Computed values

Formula, Case, Method, Remark, Mean energy of the majority-spin V d level in the conduction band (above the valence band edge) [eV], Bottom of the majority-spin V d level in the conduction band (above the valence band edge) [eV], Top of the majority-spin V d level in the conduction band (above the valence band edge) [eV], Filling of the majority-spin V d level in the conduction band [%], Share on V of the majority-spin V d level in the conduction band [%]
"V-doped 2H-WS2 (P63/mmc, 12.5% of W sites substituted, 2.3×10²¹ cm⁻³)", "bulk layered host at its undoped r2SCAN+rVV10 lattice constants, regularly spaced neutral dopants, without spin-orbit effects", r²SCAN on r²SCAN+rVV10 geometries, not checked against measurements, 1.75, 0.970, 2.66, 0.0, 46